clean, stepped (001) surface of silicon (2×1, SB steps, rebonded edge), reaction AsH3(g) → AsH2* + H* (dissociative adsorption) at the two atoms of the upper terrace's last dimer (bare Si and bare Si), 4.73 nm² cell
functional: RPBE//r2SCAN+rVV10
remark: r2SCAN+rVV10 missed its lab check on barriers; the steps were kept buckled, though a level form with spins is lower in some methods
activation barrier (from the adsorbed state): 0.52 eV
transition-state energy (relative to the separated reactants): 0.15 eV
reverse barrier: 1.98 eV

amorphous SiO2 with 4.1 OH per nm², etch step (*O)2Si(OH)2 + H2O(g) + H2O(g) → (*O)Si(OH)3 + *OH + H2O(g) (H2O breaking the Si-O back bond, with a second H2O as the proton's relay; once the site has reacted with 1 H2O), at the Si that starts bonded to O at 1.61, O at 1.63, O at 1.63 and O at 1.63 Å, whose 1.63 Å bond breaks, 1.45 nm² cell
functional: HSE06-D3(BJ)//r2SCAN+rVV10 with a ωB97M-V cluster correction
remark: r2SCAN+rVV10 missed its lab check on barriers; a barrierless path may exist; one patch of a glass that a learned potential made; one site of one small amorphous model; the surface is metastable, as it has a lower form
activation barrier (from the adsorbed state): 1.44 eV
transition-state energy (relative to the separated reactants): 0.12 eV
reverse barrier (from the adsorbed products): 0.84 eV